DFT results

DFT-PBEsol gives Cs₂Ba₂AsSb (P4mm, tetragonal) a maximum zone-centre phonon frequency ω_max of the modelled cell of 122.3 cm-1.
optB88-vdW predicts that copper tantalum sulfide (P4̄3m, cubic) has a volume of 19.4 Å³/atom.